Computed values

Formula & System & Functional & Remark & Result \\
\hline
amorphous In-Ga oxide (In:Ga = 1:5) & O atom (bonded to 1 In and 2 Ga; 2.55 Å from the defect) at interstitial H (charge -1; as H on metal; nearest metals Ga at 1.6 Å, In at 2.1 Å, Ga at 3.0 Å, Ga at 3.0 Å and Ga at 3.3 Å) & DFT (r2SCAN) & such values missed their lab check; a learned potential made the glass; usually not the lowest form at this charge & NQCC C_Q for ¹⁷O 5.18 MHz; EFG asymmetry parameter η 0.35 \\
hydroxylated α-cristobalite SiO₂(101) (single silanols, 4.9 OH/nm²) & band of the skeletal bend at Mo bonded to three N and O (mixed with the Mo-N stretch of N bonded to C and Mo; skeletal bend at C bonded to three C and N; the higher in wavenumber of 2 such; one mode per cell) at the reacting site after the step O-H* + Mo(NtBu)2(NMe2)2 → O-Mo(NtBu)2(NMe2)* + HNMe2, cell area 1.6 nm² & r2SCAN+rVV10 & not checked against measurements; the product may have lower forms & IR intensity per cell with the field normal to the surface 5.4 km/mol \\
bare Co(0001) & ordered monolayer of the phosphonic acid C10H6F17O3P (R-PO(OH)2 → RPO3* + H2, R = 1H,1H,2H,2H-perfluorodecyl), 2.72 molecules per nm², 1 per cell & r2SCAN+rVV10 on rev-vdW-DF2 geometries & not checked against measurements & ΔE_rxn per molecule (vs uncoated surface + gas, negative if favourable) -2.04 eV; WF of the uncoated surface 5.11 eV \\
SiH₃N(CH₃)₂ on Si-terminated NbSi₂(10-12) with 6.5 Br atoms per nm² preadsorbed & surface cell area 1.53 nm² & rev-vdW-DF2 & the surface itself rearranges & net Bader charge of the adsorbate 0.03 e; Δφ on adsorption -0.13 eV; top harmonic vibrational frequency of the adsorbed species 2998 cm-1 \\